## a-SiO<sub>2</sub> with F coverage of 4.1 nm⁻², C atom (in C4H12HfO4; bonded to 3 H and O; C-O 1.40 Å; one of 3 alike) of reacted Hf(OMe)4 (split into C3H9HfO3 (on O) and CH3O (on Si)), adsorption density 0.69 nm⁻²
r2SCAN+rVV10 results
remark: one small patch, and a learned potential made the glass; the surface is metastable, as it has a lower form; other products may be lower
minimum bond distance r<sub>min</sub>(C–H): 1.09 Å
d<sub>max</sub>(C–H): 1.10 Å
vertical position with respect to the top non-H surface atom prior to adsorption: 1.8 Å

## uncovered (110) face of molybdenum, C atom (in C2H6N; bonded to 3 H and N; one of 2 alike) of reacted Ta(NMe2)5 (split into C8H24N4Ta (on Mo) and C2H6N (on Mo)), adsorption density 0.89 nm⁻²
r2SCAN+rVV10 results
remark: other products may be lower
minimum bond distance r<sub>min</sub>(C–H): 1.09 Å
d<sub>max</sub>(C–H): 1.10 Å
d_C-N: 1.46 Å
vertical position with respect to the top non-H surface atom prior to adsorption: 2.7 Å

## (0001) face of ruthenium with 25% of its hcp hollows filled by oxygen in a 2×2 superstructure, C atom (bonded to 3 H and C) of intact adsorbed RuCpEt(CO)2, adsorption density 0.99 nm⁻²
r2SCAN+rVV10 results
remark: at best metastable, as a reacted form is lower
minimum bond distance r<sub>min</sub>(C–H): 1.09 Å
d<sub>max</sub>(C–H): 1.10 Å
d(C–C): 1.51 Å
vertical position with respect to the top non-H surface atom prior to adsorption: 3.6 Å

## OH- and H-passivated Si(100)-2×1 (one of each per dimer, OH lining one side of the row and H the other), C atom (in C12H33HfN4; bonded to 3 H and N; one of 4 alike) of reacted Hf(NEtMe)4 (turned into C12H33HfN4 (with H from the slab, on O)), adsorption density 0.42 nm⁻²
r2SCAN+rVV10 results
remark: other products may be lower
minimum bond distance r<sub>min</sub>(C–H): 1.09 Å
d<sub>max</sub>(C–H): 1.10 Å
d_C-N: 1.45 Å
vertical position with respect to the top non-H surface atom prior to adsorption: 0.8 Å

## hydroxylated monoclinic HfO2(-111), with 2.3 terminal OH and 2.3 bridging OH per nm², C atom (in C8H25N4Sn; bonded to 3 H and N; one of 8 alike) of reacted Sn(NMe2)4 (turned into C8H25N4Sn (with H from the slab, on Hf and O)), coverage 0.76 per nm²
r2SCAN+rVV10 results
remark: other products may be lower
minimum bond distance r<sub>min</sub>(C–H): 1.09 Å
d<sub>max</sub>(C–H): 1.10 Å
d_C-N: 1.47 Å
vertical position with respect to the top non-H surface atom prior to adsorption: 1.5 Å

## H-terminated 4H-SiC(0001) (one H per surface Si), C atom (in C6H18HfN3; bonded to 3 H and N; one of 6 alike) of the adsorbed product of the step Si-H* + Hf(NMe2)4 → Si-Hf(NMe2)3* + HNMe2, adsorption density 1.02 nm⁻²
r2SCAN+rVV10 results
remark: the product may have lower forms
minimum bond distance r<sub>min</sub>(C–H): 1.09 Å
d<sub>max</sub>(C–H): 1.10 Å
d_C-N: 1.45 Å
vertical position with respect to the top non-H surface atom prior to adsorption: 4.3 Å

## Ir(111) surface with a 1/4 ML (2×2) oxygen overlayer in fcc hollow sites, C atom (in C2H5O; bonded to 2 H, O and C) of reacted Si(OEt)4 (split into C6H15O3Si (on Ir and O) and C2H5O (on Ir)), adsorption density 0.98 nm⁻²
r2SCAN+rVV10 results
remark: other products may be lower
minimum bond distance r<sub>min</sub>(C–H): 1.10 Å
d<sub>max</sub>(C–H): 1.11 Å
d_C-O: 1.40 Å
d(C–C): 1.52 Å
vertical position with respect to the top non-H surface atom prior to adsorption: 1.6 Å

## amorphous Si<sub>3</sub>N<sub>4</sub> surface with 4.3 NH<sub>2</sub> and 4.3 NH groups per nm², C atom (bonded to 2 H and 2 C; one of 2 alike) of intact adsorbed BuNH2, adsorption density 0.86 nm⁻²
r2SCAN+rVV10 results
remark: one small patch, and a learned potential made the glass; the surface is metastable, as it has a lower form; a bond of the surface opens
minimum bond distance r<sub>min</sub>(C–H): 1.09 Å
d<sub>max</sub>(C–H): 1.10 Å
d(C–C): 1.52 Å
vertical position with respect to the top non-H surface atom prior to adsorption: 2.6 Å

## bare W(110), C atom (in C3H9Si; bonded to 3 H and Si) of reacted SiHMe3 (split into C3H9Si (on W) and H (on W)), coverage 0.88 per nm²
r2SCAN+rVV10 results
remark: other products may be lower
minimum bond distance r<sub>min</sub>(C–H): 1.09 Å
d<sub>max</sub>(C–H): 1.10 Å
d_C-Si: 1.89 Å
vertical position with respect to the top non-H surface atom prior to adsorption: 3.5 Å

## amorphous Al2O3 with 7.2 F per nm², C atom (in CH3; bonded to 3 H, and to Al of the surface) of reacted GaMe3 (split into C2H6Ga (on F) and CH3 (on Al)), coverage 0.90 per nm²
r2SCAN+rVV10 results
remark: one small patch, and a learned potential made the glass; the surface is metastable, as it has a lower form; other products may be lower
minimum bond distance r<sub>min</sub>(C–H): 1.09 Å
d<sub>max</sub>(C–H): 1.10 Å
length of the C-Al bond to the substrate: 1.97 Å
vertical position with respect to the top non-H surface atom prior to adsorption: 0.6 Å

## bare, unpassivated (110) RuAl, C atom (bonded to 3 H and N; C-N 1.44 Å; one of 2 alike) of intact adsorbed Ti(NMe2)4, adsorption density 1.00 nm⁻²
r2SCAN+rVV10 results
minimum bond distance r<sub>min</sub>(C–H): 1.09 Å
d<sub>max</sub>(C–H): 1.13 Å
vertical position with respect to the top non-H surface atom prior to adsorption: 2.9 Å

## clean a-InGaZnO<sub>4</sub> slab, C atom (in C2H5; bonded to 3 H and C) of reacted InEt3 (split into C4H10In (on O) and C2H5 (on In)), adsorption density 0.86 nm⁻²
r2SCAN+rVV10 results
remark: one small patch, and a learned potential made the glass; other products may be lower
minimum bond distance r<sub>min</sub>(C–H): 1.09 Å
d<sub>max</sub>(C–H): 1.10 Å
d(C–C): 1.53 Å
vertical position with respect to the top non-H surface atom prior to adsorption: 0.8 Å

## clean hexagonal La<sub>2</sub>O<sub>3</sub>(0001), C atom (in C6H18HfN3; bonded to 3 H and N; one of 6 alike) of the adsorbed product of the step Hf(NMe2)4 → Hf(NMe2)3* + NMe2*, adsorption density 0.83 nm⁻²
r2SCAN+rVV10 results
remark: the product may have lower forms
minimum bond distance r<sub>min</sub>(C–H): 1.09 Å
d<sub>max</sub>(C–H): 1.10 Å
d_C-N: 1.45 Å
vertical position with respect to the top non-H surface atom prior to adsorption: 4.5 Å